DFT-PBE gives Al₃InPAs₂Sb in Pmm2, No. 25 a compression modulus of 60 GPa.
PET-MAD-S 1.6 (machine-learned potential) gives GaAlPSb in R3m, No. 160 a compression modulus of 62 GPa.
PET-MAD-S 1.6 (machine-learned potential) predicts that ordered Ge₀.₃₇₅Sn₀.₃₇₅Si₀.₂₅ in Cm, No. 8 has a compression modulus of 54 GPa.
PET-OMAD-S (machine-learned potential) gives Sr₆N₂BiSb in Fm3̄m, No. 225 a compression modulus of 51 GPa.
DFT (LDA) gives BiSbTe₃ in P2/m, No. 10 a compression modulus of 44 GPa.
DFT-PBEsol gives MgAu₂PbSn₂ in R3m, No. 160 a compression modulus of 70 GPa.
DFT-r2SCAN predicts that Sc₂AsPO₈ in I4̄m2, No. 119 has a compression modulus of 166 GPa.
MACE-MPA-0 (machine-learned potential) gives ReW2O9 in P-3m1 a compression modulus of 204 GPa.
DFT-PBE gives TaSiC₂ in P3m1, No. 156 a compression modulus of 197 GPa.
PET-OMat-S (machine-learned potential) gives Ti2ZrVGe2Si6 in C222 a compression modulus of 135 GPa.
PET-OMat-S (machine-learned potential) gives rhombohedral BiAlO3 in R3c a compression modulus of 126 GPa.
MACE-MPA-0 (machine-learned potential) gives YSc3InN5 in Imm2 a compression modulus of 178 GPa.
SevenNet-l3i5 (machine-learned potential) gives InScAl₂O₆ in R3, No. 146 a compression modulus of 174 GPa.
PET-MAD-S 1.6 (machine-learned potential) predicts that ordered Sn₀.₄Si₀.₁Ge₀.₅ in R3m, No. 160 has a compression modulus of 52 GPa.
DFT-PBE predicts that Ge₂SnN₄ in Cc, No. 9 has a compression modulus of 138 GPa.
MACE-MPA-0 (machine-learned potential) predicts that GeSi₁₃ in R3m, No. 160 has a compression modulus of 85 GPa.
DFT-PBE gives VAg3 in Pm-3m a compression modulus of 94 GPa.
MACE-MPA-0 (machine-learned potential) gives Co₄HfZrGe₄ in Cmmm, No. 65 a compression modulus of 174 GPa.
PET-OMAD-S (machine-learned potential) gives SnPb₃Ge₄ in I4̄2m, No. 121 a compression modulus of 43 GPa.
PET-OMAD-S (machine-learned potential) gives Zn5HgS4Se2 in Cm a compression modulus of 68 GPa.
r²SCAN+rVV10 gives sulfur in P3₂21, No. 154 a compression modulus of 17 GPa. Measurements on S (orthorhombic, Fddd) find a bulk modulus of 7.7 GPa.
DFT-PBEsol gives tetrataenite (FeNi) a compression modulus of 208 GPa.
PBE+D3(BJ) predicts that Hf2ZrSSe5 in Cm has a compression modulus of 36 GPa.
PBE+D3(BJ) gives Zr₂AlAsTe₂ in P4̄m2, No. 115 a compression modulus of 95 GPa.